{"compound": "Si(100)-(2×1), with one Cl on each dimer atom", "system": "one impact of a neutral 50 eV Ar atom, incident along the normal, on a line that passes 0.51 Å from Cl 1.9 Å above the top and 0.27 Å from Si at the top, slab at 0 K, at the moment of the greatest force on the projectile", "method": "PBEsol on r2SCAN geometries", "remark": "not checked against measurements; one trajectory, not a mean", "system potential energy measured from that of the unperturbed target and the free projectile [eV]": 21.72}